Pd4Si2Sr [P42/mnm], neutral Vac_Pd center, 28-atom simulation cell, with respect to the elemental phases
functional: r²SCAN+SOC
remark: doubtful: it includes the strain energy of another functional's geometry
ΔEf: 1.98 eV

InMg2N [R-3m], neutral Mg_In center, 28-atom simulation cell, with respect to the elemental phases
functional: SevenNet-0 (machine-learned potential)
ΔEf: 0.02 eV

GaNSc2Y [P4/mmm], neutral O_i center, 30-atom simulation cell, with respect to the elemental phases
functional: LDA
remark: doubtful: it includes the strain energy of another functional's geometry
ΔEf: -4.98 eV

LaTe3Zr [C2/m], neutral Vac_Zr center, 30-atom simulation cell, with respect to the elemental phases
functional: r2SCAN
ΔEf: 1.92 eV

Pb7S2Se2Te3 [P-1], neutral Se_Te center (site 2 of 2), 28-atom simulation cell, with respect to the elemental phases
functional: PET-OMat-S (machine-learned potential)
ΔEf: -0.31 eV

Nb3MoN4 [P-6m2], neutral N vacancy (next to 6 Nb), 32-atom cell, from the pure elements
functional: PBEsol
ΔEf: 3.11 eV

Ag12InSn3 [P4/mmm], neutral Ag vacancy (site 4 of 5), 32-atom cell, from the pure elements
functional: MS-PBEl
remark: doubtful: it includes the strain energy of another functional's geometry
ΔEf: 0.58 eV

Ga2InP3 [Pmn21], neutral Ga_P center (next to 4 Ga), 24-atom simulation cell, with respect to the elemental phases
functional: LDA
remark: doubtful: it includes the strain energy of another functional's geometry
ΔEf: 2.14 eV

Ba3Ca [P4/mmm], neutral Ne interstitial, 32-atom cell, Ca-rich
functional: PET-OMAD-S (machine-learned potential)
ΔEf: 1.02 eV

LiInRh4O8 [F-43m], neutral H interstitial, 28-atom cell, from the pure elements
functional: PBEsol
ΔEf: 0.82 eV

Cu2SiTe4 [I-42m], neutral Vac_Cu center, 35-atom simulation cell, with respect to the elemental phases
functional: HSE06
remark: doubtful: it includes the strain energy of another functional's geometry
ΔEf: 1.26 eV

Y4Sc3InN8 [R3m], neutral N vacancy (site 5 of 8), 48-atom cell, from the pure elements
functional: HSE06
remark: doubtful: it includes the strain energy of another functional's geometry
ΔEf: 3.62 eV

MnRuScSi2 [I-4m2], neutral Vac_Si center, 25-atom simulation cell, with respect to the elemental phases
functional: r2SCAN
ΔEf: 3.29 eV

Ag2F7K3 [Ccce], neutral Vac_K center (9-fold site), 24-atom simulation cell, with respect to the elemental phases
functional: HSE06
remark: doubtful: it includes the strain energy of another functional's geometry
ΔEf: 4.44 eV

Cu4P2Y [P42/mnm], neutral Vac_Y center, 28-atom simulation cell, with respect to the elemental phases
functional: r²SCAN+SOC
remark: doubtful: it includes the strain energy of another functional's geometry
ΔEf: 3.66 eV

Fe2P4Sr [I4/mmm], neutral Vac_Sr center, 28-atom simulation cell, with respect to the elemental phases
functional: PBEsol
ΔEf: 3.52 eV